Calculated properties

formula; system; functional; remark; oxygen-17 quadrupolar coupling C_Q [MHz]
a-InGaZnO4 (cooling rate 270 K/ps); "O atom (bonded to 2 In and 1 Ga; 2.99 Å from the defect) at an O vacancy (charge +2; the missing O was bonded to 1 In, 1 Ga and 1 Zn; nearest metals In at 1.9 Å, Zn at 2.0 Å, Ga at 2.5 Å, Ga at 3.1 Å and Ga at 3.3 Å)"; HSE06 on r2SCAN geometries; "such values missed their lab check; a learned potential made the glass; the sign means little, as η is near 1"; 4.91